Calculated properties

Crystal, Case, Theory, Remark, Mean bond distance of the stretching bonds [Å]
α-cristobalite SiO2(101) with 4.9 NH2 per nm², "band of the Si-N stretch of NH2 bonded to Si (one mode per cell) at the reacting site after the step N-H* + Hf(NEtMe)4 → N-Hf(NEtMe)3* + HNEtMe, 1.6 nm² cell", DFT (PBEsol), one of several forms of this termination; the product may have lower forms, 1.696